DFT results

[DFT (r2SCAN)] SrTl₃ (space group I4/mmm): calculated band gap = 0.00 eV
[r2SCAN+rVV10] Ba₃HfS₅ (space group I4/mcm): calculated band gap = 1.79 eV